Simulation summary

formula & symmetry & functional & result \\
\hline
Ir1 Mg4 Pd2 & #166 & r²SCAN & average volume of magnesium atoms by Bader partitioning 6.4 Å3; average volume of iridium atoms by Bader partitioning 29.1 Å3; average volume of palladium atoms by Bader partitioning 33.4 Å3 \\
Au1 Fe3 N1 & #221 & r²SCAN & average volume of iron atoms by Bader partitioning 9.9 Å3; average volume of gold atoms by Bader partitioning 20.1 Å3; average volume of nitrogen atoms by Bader partitioning 8.8 Å3 \\
F6 Pu1 Zr1 & #166 & r2SCAN+U & average volume of plutonium atoms by Bader partitioning 23.9 Å3; average volume of zirconium atoms by Bader partitioning 10.2 Å3; average volume of fluorine atoms by Bader partitioning 17.9 Å3 \\
Ag1 Ga2 In1 La1 & #119 & r²SCAN & average volume of lanthanum atoms by Bader partitioning 23.9 Å3; average volume of silver atoms by Bader partitioning 22.2 Å3; average volume of indium atoms by Bader partitioning 22.5 Å3; average volume of gallium atoms by Bader partitioning 20.4 Å3 \\
Br2 Cu1 Fe1 I2 & #1 & r2SCAN+U+rVV10 & average volume of copper atoms by Bader partitioning 15.7 Å3; average volume of iron atoms by Bader partitioning 13.6 Å3; average volume of iodine atoms by Bader partitioning 43.7 Å3; average volume of bromine atoms by Bader partitioning 36.4 Å3 \\
Ge3 La3 Pd2 & #63 & r²SCAN & average volume of lanthanum atoms by Bader partitioning 23.0 Å3; average volume of palladium atoms by Bader partitioning 23.5 Å3; average volume of germanium atoms by Bader partitioning 25.6 Å3 \\
Ag2 Ru1 Y8 & #12 & r²SCAN & average volume of yttrium atoms by Bader partitioning 21.4 Å3; average volume of ruthenium atoms by Bader partitioning 45.4 Å3; average volume of silver atoms by Bader partitioning 40.9 Å3 \\
Mn3Sn & Pm-3n & r²SCAN & average volume of manganese atoms by Bader partitioning 14.5 Å3; average volume of tin atoms by Bader partitioning 23.5 Å3 \\
MgCu & R-3m & r²SCAN & average volume of magnesium atoms by Bader partitioning 6.8 Å3; average volume of copper atoms by Bader partitioning 24.5 Å3 \\
Mn2RhIr9 & P4/mmm & r²SCAN & average volume of manganese atoms by Bader partitioning 9.0 Å3; average volume of rhodium atoms by Bader partitioning 12.6 Å3; average volume of iridium atoms by Bader partitioning 15.2 Å3 \\
As1 At1 Ba2 & #166 & r2SCAN+rVV10 & average volume of barium atoms by Bader partitioning 30.8 Å3; average volume of arsenic atoms by Bader partitioning 48.5 Å3; average volume of astatine atoms by Bader partitioning 59.8 Å3 \\
Ag1 K1 Pu1 Se2 Te1 & #11 & r2SCAN+rVV10 & average volume of potassium atoms by Bader partitioning 21.4 Å3; average volume of silver atoms by Bader partitioning 20.9 Å3; average volume of plutonium atoms by Bader partitioning 20.5 Å3; average volume of tellurium atoms by Bader partitioning 42.9 Å3; average volume of selenium atoms by Bader partitioning 35.2 Å3 \\
In4 Ni1 Pt1 Sr2 & #38 & r²SCAN & average volume of strontium atoms by Bader partitioning 19.8 Å3; average volume of nickel atoms by Bader partitioning 19.3 Å3; average volume of platinum atoms by Bader partitioning 27.8 Å3; average volume of indium atoms by Bader partitioning 26.5 Å3 \\
Fe1 Ga1 Ir1 Ta1 & #216 & r²SCAN & average volume of tantalum atoms by Bader partitioning 12.9 Å3; average volume of iron atoms by Bader partitioning 12.1 Å3; average volume of iridium atoms by Bader partitioning 20.3 Å3; average volume of gallium atoms by Bader partitioning 12.0 Å3 \\
Sc3S4 & C2/m & r²SCAN & average volume of scandium atoms by Bader partitioning 10.2 Å3; average volume of sulfur atoms by Bader partitioning 27.6 Å3 \\
BaBr₂·2H₂O & #15 & r²SCAN & average volume of barium atoms by Bader partitioning 26.0 Å3; average volume of oxygen atoms by Bader partitioning 16.7 Å3; average volume of hydrogen atoms by Bader partitioning 2.3 Å3; average volume of bromine atoms by Bader partitioning 38.0 Å3 \\
Rb2Cd2Te2S & C2/m & r2SCAN+rVV10 & average volume of rubidium atoms by Bader partitioning 29.8 Å3; average volume of cadmium atoms by Bader partitioning 22.7 Å3; average volume of tellurium atoms by Bader partitioning 50.7 Å3; average volume of sulfur atoms by Bader partitioning 34.1 Å3 \\
Ga1 S9 Sb1 Sm4 & #41 & r²SCAN & average volume of samarium atoms by Bader partitioning 17.6 Å3; average volume of gallium atoms by Bader partitioning 12.2 Å3; average volume of antimony atoms by Bader partitioning 22.3 Å3; average volume of sulfur atoms by Bader partitioning 26.7 Å3 \\
Ag1 Ba3 Sr3 Zn2 & #189 & r²SCAN & average volume of barium atoms by Bader partitioning 38.0 Å3; average volume of strontium atoms by Bader partitioning 29.1 Å3; average volume of silver atoms by Bader partitioning 58.8 Å3; average volume of zinc atoms by Bader partitioning 53.3 Å3 \\
LaNi4Zn & Cmmm & r²SCAN & average volume of lanthanum atoms by Bader partitioning 19.7 Å3; average volume of nickel atoms by Bader partitioning 13.4 Å3; average volume of zinc atoms by Bader partitioning 13.5 Å3 \\
Rb3Ca2H7 & I4/mmm & r²SCAN & average volume of rubidium atoms by Bader partitioning 30.1 Å3; average volume of calcium atoms by Bader partitioning 14.3 Å3; average volume of hydrogen atoms by Bader partitioning 17.2 Å3 \\
Pd7 Sr2 & #166 & r²SCAN & average volume of strontium atoms by Bader partitioning 17.8 Å3; average volume of palladium atoms by Bader partitioning 19.5 Å3 \\
C2H6CsF2Ga & C2/c & r2SCAN+rVV10 & average volume of cesium atoms by Bader partitioning 35.7 Å3; average volume of gallium atoms by Bader partitioning 11.7 Å3; average volume of carbon atoms by Bader partitioning 14.1 Å3; average volume of hydrogen atoms by Bader partitioning 7.2 Å3; average volume of fluorine atoms by Bader partitioning 16.7 Å3 \\
TaPt12Al3 & P4/mmm & r²SCAN & average volume of tantalum atoms by Bader partitioning 11.4 Å3; average volume of platinum atoms by Bader partitioning 17.7 Å3; average volume of aluminum atoms by Bader partitioning 5.4 Å3 \\
Ag1 K1 S4 Y2 & #63 & r²SCAN & average volume of potassium atoms by Bader partitioning 20.2 Å3; average volume of silver atoms by Bader partitioning 19.4 Å3; average volume of yttrium atoms by Bader partitioning 14.8 Å3; average volume of sulfur atoms by Bader partitioning 30.7 Å3 \\
CaRh6Ge3Si & P-6m2 & r²SCAN & average volume of calcium atoms by Bader partitioning 12.7 Å3; average volume of rhodium atoms by Bader partitioning 16.8 Å3; average volume of germanium atoms by Bader partitioning 14.4 Å3; average volume of silicon atoms by Bader partitioning 9.3 Å3 \\
Ag1 Al3 La3 Si2 & #189 & r²SCAN & average volume of lanthanum atoms by Bader partitioning 22.8 Å3; average volume of silver atoms by Bader partitioning 25.8 Å3; average volume of aluminum atoms by Bader partitioning 18.1 Å3; average volume of silicon atoms by Bader partitioning 28.6 Å3 \\
B2 Co1 Cr2 & #127 & r²SCAN & average volume of chromium atoms by Bader partitioning 8.6 Å3; average volume of cobalt atoms by Bader partitioning 10.4 Å3; average volume of boron atoms by Bader partitioning 8.6 Å3 \\
ScGeTe & P4/nmm & r²SCAN & average volume of scandium atoms by Bader partitioning 11.5 Å3; average volume of germanium atoms by Bader partitioning 22.6 Å3; average volume of tellurium atoms by Bader partitioning 32.8 Å3 \\
La5 Pd1 & #65 & r²SCAN & average volume of lanthanum atoms by Bader partitioning 33.5 Å3; average volume of palladium atoms by Bader partitioning 33.0 Å3 \\
Bi1 Fe4 Pd15 & #123 & r²SCAN & average volume of iron atoms by Bader partitioning 10.9 Å3; average volume of palladium atoms by Bader partitioning 15.8 Å3; average volume of bismuth atoms by Bader partitioning 18.2 Å3 \\
Ir1 Ni3 Sb4 Sr2 & #115 & r²SCAN & average volume of strontium atoms by Bader partitioning 18.3 Å3; average volume of nickel atoms by Bader partitioning 16.1 Å3; average volume of iridium atoms by Bader partitioning 24.5 Å3; average volume of antimony atoms by Bader partitioning 25.2 Å3 \\